Simulation summary

Calculations on interstitial Si in diamond-cubic Ge (space group Fd-3m) (neutral) with DFT-r2SCAN yield a distance between Si and its nearest Ge neighbour of 2.38 angstrom, a Si–Ge stretching force constant for the nearest Ge atom of 7.9 eV/Å², a d(Si–Ge) for the 2nd closest Ge atom of 2.47 angstrom, a radial Si–Ge force constant k$_r$ (2nd closest neighbouring Ge atom) of 4.8 eV/Å², a Si–Ge distance (3rd to 4th nearest Ge atoms) of 2.54 angstrom and a k$_{stretch}$(Si–Ge) for the 3rd–4th nearest Ge of 4.0 eV/Å².